With DFT (PBE), we obtain for the CsCl-type osmium monosilicide(210) surface a specific surface energy of 2.10 J m⁻².

With r²SCAN+rVV10, we obtain for the chalcopyrite magnesium silicon phosphide(211) surface (No. 122) (remark: may be polar) a specific surface energy of 1.26 J m⁻².

Calculations on the LaNi(110) surface (No. 221) (NM calculation) with DFT (r2SCAN) yield a specific surface energy of 0.71 J m⁻².

Calculations on the Cs2YbI2F2(105) surface (No. 139) with r²SCAN+rVV10 (remark: perhaps lowered by a distortion) yield a specific surface energy of 0.41 J m⁻².

Calculations on the (10-10) surface of Y5AgSn3 (P63/mcm) with DFT (r2SCAN) yield a specific surface energy of 0.97 J m⁻².

With DFT (r2SCAN), we obtain for the Sc3PdO(100) surface (No. 221) a specific surface energy of 1.23 J m⁻².

With r²SCAN+rVV10, we obtain for the Ba2Pd(211) surface (No. 225) a specific surface energy of 0.57 J m⁻².

Calculations on the (110) surface of TiGeAs (P4/nmm) with DFT (r2SCAN) yield a specific surface energy of 1.12 J m⁻².